Computed values

crystal & space group & functional & result & observed \\
\hline
monoclinic Pd₂Au₂Zn₇ & C2/m, no. 12 & DFT-r2SCAN & volume 16 Å³/atom & - \\
triclinic TlC₄O₂F₂ & P1̄, no. 2 & DFT-HSE06 & calculated least direct gap 4.15 eV; calculated band gap with spin-orbit coupling 3.97 eV; calculated least direct gap with spin-orbit coupling 4.08 eV & - \\
tetragonal YHfAu₄ & P4/mmm, no. 123 & DFT-r2SCAN & elastic constant (C11) 172 GPa; elastic constant (C12) 128 GPa; elastic constant (C13) 102 GPa; elastic constant (C33) 250 GPa; elastic constant (C44) 53.0 GPa; elastic constant (C66) 90.7 GPa & - \\
monoclinic Ba₂GeO₄ & P2₁/c, no. 14 & DFT-r2SCAN & bulk over shear modulus 2.07; longitudinal sound speed 4.47 km/s; transverse sound speed 2.42 km/s; mean sound speed 2.70 km/s; Debye temperature 313 K; minimum lattice thermal conductivity 0.78 W/(m K) & - \\
tetragonal SrPd₄Pt₂ & I4/mmm, no. 139 & DFT-r2SCAN & mean interband ε2 from 800 to 2500 nm 33 & - \\
monoclinic P₂Se & C2/m, no. 12 & DFT-HSE06 & calculated least direct gap 1.22 eV; calculated band gap with spin-orbit coupling 1.08 eV & - \\
monoclinic RbLiWO₄ & Cc, no. 9 & DFT-r2SCAN & electron mass (at 14° from c) 0.63 m_e; electron mass (at 14° from the normal to the bc plane) 0.73 m_e; electron mass (along b) 0.80 m_e & - \\
monoclinic Rb₂UCl₄F₂ & C2/m, no. 12 & r2SCAN+U & sizes of spin moments (with spin-orbit coupling, U) 1.50 μB; net spin moment (with spin-orbit coupling) 1.90 μB per formula unit & - \\
cesium-intercalated graphite (CsC₈) & P6₂22, no. 180 & DFT-r2SCAN & plasma frequency 3.83 eV; rms Fermi velocity 6.60 ×10⁵ m/s; resistivity times mean free path 23.9 ×10⁻¹⁶ Ω m²; lowest plasma frequency 0.68 eV; highest plasma frequency 4.67 eV; resistivity times mean free path along best axis 16.3 ×10⁻¹⁶ Ω m² & CsC8 (phase not stated): plasma energy = 2 eV (single crystal, along c, approximate, effective Drude value, E parallel to c, polarized optical reflectance) \\
monoclinic La₈Al₃Ge₉ & C2/m, no. 12 & DFT-r2SCAN & magnetisation 0.031 T; spin polarisation at Fermi level -6 % & - \\
tetragonal EuNi₂Ge₂ & I4/mmm, no. 139 & DFT-r2SCAN & permittivity at 633 nm (ε1) -1.5; permittivity at 633 nm (ε2) 9.0 & - \\
cubic Li₄MnBr₆F & F4̄3m, no. 216 & r2SCAN+U+rVV10 & colour CIELAB (L*) 29; colour CIELAB (a*) 2; colour CIELAB (b*) -10; colour CIELAB (C*) 10 & - \\